Task: estimate the HSE result for In2TeSe (P4mm).
Answer: density of states within about 0.2 eV of the Fermi energy 0.352 states/eV per atom, ⟨vF⟩ 9.678 10⁵ m/s, Hill shear modulus 16.58 GPa, polycrystalline Young's modulus (Hill) 43.40 GPa, elastic modulus C11 91.43 GPa and elastic modulus C12 36.95 GPa

Task: estimate the r²SCAN result for the Na-Hg-Bi compound Na2HgBi (Cmcm) (same cell size and shape as Na2AuBi) (remark: doubtful).
Answer: density of states within about 0.2 eV of the Fermi energy 0.372 states/eV per atom

Task: estimate the LAK result for the tin selenide Sn2Se (P63/mmc) (remark: doubtful).
Answer: density of states within about 0.2 eV of the Fermi energy 0.435 states/eV per atom

Task: estimate the HSE result for trigonal BaSi2 (P-3m1) ((11-20) biaxial strain, ε = -1.5%).
Answer: density of states within about 0.2 eV of the Fermi energy 0.242 states/eV per atom

Q: What does HISS give for the Ba-Sr-Ca compound Ba2SrCa (P4mm)?
A: The density of states within about 0.2 eV of the Fermi energy is 0.831 states/eV per atom and the ⟨vF⟩ is 2.382 10⁵ m/s.

Q: What does TASK give for the vanadium iridium antimonide VIrSb (F-43m) (at 2.5 gigapascals)?
A: The density of states within about 0.2 eV of the Fermi energy is 0.646 states/eV per atom, the ⟨vF⟩ is 2.273 10⁵ m/s, the spin polarisation near the Fermi level is 96.32 % and the maximum site-projected spin moment is 1.426 μB.

Q: What does vdW-DF-C09 give for CuSiSO2 (Pmc21) (at 4 gigapascals)?
A: The density of states within about 0.2 eV of the Fermi energy is 0.429 states/eV per atom.

Q: What does vdW-DF2 give for CaGe2Zn2 (I4/mmm) (same cell size and shape as CaCu2Zn2)?
A: The density of states within about 0.2 eV of the Fermi energy is 0.402 states/eV per atom.

Q: What does PBEsol+SOC give for Co3Ag3O4 (R-3m) (remark: not the ground state)?
A: The density of states within about 0.2 eV of the Fermi energy is 1.073 states/eV per atom, the maximum site-projected spin moment is 2.133 μB and the largest magnitude of the atomic orbital moment μL is 0.135 μB.

Q: What does GGA-PBEsol give for the titanium nickel arsenide TiNi2As2 (P-3m1)?
A: The density of states within about 0.2 eV of the Fermi energy is 0.899 states/eV per atom, the Drude plasma energy ħω_p averaged over directions is 4.884 eV, the basal-plane Drude plasma energy ħω_p is 4.753 eV, the c-axis unscreened plasma energy is 5.135 eV, the ⟨ρλ⟩ (orientational average) is 8.087 10⁻¹⁶ Ω m² and the in-plane ρλ product is 8.409 10⁻¹⁶ Ω m².

Q: What does AM05 give for Cu (Fm-3m) (under +1.8% shear between [001] and [110])?
A: The density of states within about 0.2 eV of the Fermi energy is 0.296 states/eV per atom, the ⟨vF⟩ is 10.96 10⁵ m/s, the Drude plasma energy ħω_p averaged over directions is 9.148 eV, the ⟨ρλ⟩ (orientational average) is 6.494 10⁻¹⁶ Ω m², the E(ε) − E(0) is 1.054 meV/atom and the shear stress component is 1.672 GPa.
Experimentally, unstrained Cu (Fm-3m) has a plasma energy of 8.9 eV.

Task: estimate the DFT-LDA result for Ni2RhAl (P4/mmm) (on the lattice of Pt2RhAl).
Answer: density of states within about 0.2 eV of the Fermi energy 1.450 states/eV per atom, ⟨vF⟩ 2.268 10⁵ m/s, spin polarisation near the Fermi level -11.45 % and maximum site-projected spin moment 0.222 μB

Task: estimate the r²SCAN result for PdPtGe (P63mc).
Answer: density of states within about 0.2 eV of the Fermi energy 0.312 states/eV per atom, Drude plasma energy ħω_p averaged over directions 6.404 eV, basal-plane Drude plasma energy ħω_p 6.546 eV, c-axis unscreened plasma energy 6.110 eV, ⟨ρλ⟩ (orientational average) 11.08 10⁻¹⁶ Ω m² and in-plane ρλ product 10.77 10⁻¹⁶ Ω m²

Task: estimate the GGA-PBEsol result for Si4GeC3 (P-43m) ((001) biaxial strain, ε = +0.8%).
Answer: density of states within about 0.2 eV of the Fermi energy 0.137 states/eV per atom, E(ε) − E(0) 1.431 meV/atom and average in-plane normal stress (+ tensile, − compressive) 2.293 GPa

Task: estimate the BEEF-vdW result for the Au-Al compound Au4Al3 (I4/mmm).
Answer: density of states within about 0.2 eV of the Fermi energy 0.222 states/eV per atom

Task: estimate the HSE result for TaSi (I41md).
Answer: density of states within about 0.2 eV of the Fermi energy 0.654 states/eV per atom and ⟨vF⟩ 2.869 10⁵ m/s

Task: estimate the HSE result for TiRh3 (Pm-3m) (-1.5% uniaxial strain along [111]).
Answer: density of states within about 0.2 eV of the Fermi energy 0.590 states/eV per atom, ⟨vF⟩ 5.651 10⁵ m/s, E(ε) − E(0) 4.508 meV/atom and σ_uniaxial (tensile > 0) -7.122 GPa

Q: What does GGA-PBEsol give for Ti2TaMo3 (Cmmm) (+2% uniaxial strain along [100])?
A: The density of states within about 0.2 eV of the Fermi energy is 1.407 states/eV per atom, the E(ε) − E(0) is 1.508 meV/atom and the σ_uniaxial (tensile > 0) is 1.866 GPa.

Task: estimate the TM result for 3R-TaSe2 (under +4.5% shear between [1-100] and [11-20]).
Answer: density of states within about 0.2 eV of the Fermi energy 0.772 states/eV per atom and ⟨vF⟩ 2.705 10⁵ m/s

Task: estimate the GGA-PBEsol result for the tantalum platinum nitride Ta3PtN (Pmmm) (same cell size and shape as V3PtN).
Answer: density of states within about 0.2 eV of the Fermi energy 0.575 states/eV per atom

Q: What does DFT-LDA give for Ti3S2Se3Te (P3m1) (under +1.8% shear between [11-20] and [1-100])?
A: The density of states within about 0.2 eV of the Fermi energy is 0.385 states/eV per atom, the E(ε) − E(0) is 0.948 meV/atom and the shear stress component is 0.814 GPa.

Task: estimate the SCAN+rVV10 result for Mn2B2Si (Cmmm) ((001) biaxial strain, ε = -0.8%).
Answer: density of states within about 0.2 eV of the Fermi energy 0.289 states/eV per atom, E(ε) − E(0) 2.560 meV/atom and average in-plane normal stress (+ tensile, − compressive) -5.710 GPa

Q: What does OFR2 give for the Nb-Mo compound Nb2Mo (I4/mmm)?
A: The density of states within about 0.2 eV of the Fermi energy is 0.928 states/eV per atom and the ⟨vF⟩ is 5.191 10⁵ m/s.

Q: What does MS-B86bl give for the Y-Au-In compound Y3Au2In (P4/mmm) (biaxially strained by +2% in the (100) plane, cell otherwise fixed)?
A: The density of states within about 0.2 eV of the Fermi energy is 0.588 states/eV per atom, the E(ε) − E(0) is 9.520 meV/atom and the average in-plane normal stress (+ tensile, − compressive) is 3.068 GPa.

Task: estimate the vdW-DF-C09 result for the tantalum indium oxide TaInO2 (R-3m).
Answer: density of states within about 0.2 eV of the Fermi energy 0.418 states/eV per atom and ⟨vF⟩ 5.915 10⁵ m/s

Task: estimate the GGA-PBEsol result for La2MnCoSi6 (Amm2) (-0.75% biaxial strain in the (001) plane).
Answer: density of states within about 0.2 eV of the Fermi energy 0.429 states/eV per atom, E(ε) − E(0) 1.292 meV/atom and average in-plane normal stress (+ tensile, − compressive) -1.667 GPa

Task: estimate the rev-vdW-DF2 result for Sn2In2STe4 (P-3m1).
Answer: density of states within about 0.2 eV of the Fermi energy 0.203 states/eV per atom

Q: What does HSE give for Pb4SiGe3 (P3m1)?
A: The density of states within about 0.2 eV of the Fermi energy is 0.063 states/eV per atom, the Hill shear modulus is 26.79 GPa, the polycrystalline Young's modulus (Hill) is 66.88 GPa, the elastic modulus C11 is 83.90 GPa, the elastic modulus C12 is 30.78 GPa and the elastic modulus C13 is 17.81 GPa.

Q: What does OFR2 give for the titanium niobium carbide Ti4NbC4 (I4/m)?
A: The density of states within about 0.2 eV of the Fermi energy is 0.414 states/eV per atom.

Q: What does r²SCAN+D3(BJ)-ATM+SOC give for Sc3GeS2 (P-3m1)?
A: The density of states within about 0.2 eV of the Fermi energy is 0.350 states/eV per atom.

Task: estimate the rev-vdW-DF2 result for the Mg-Pd-Zn compound Mg5PdZn (P4/mmm).
Answer: density of states within about 0.2 eV of the Fermi energy 0.364 states/eV per atom

Task: estimate the optB88-vdW result for Ti3NbCN3 (P4/mmm).
Answer: density of states within about 0.2 eV of the Fermi energy 0.409 states/eV per atom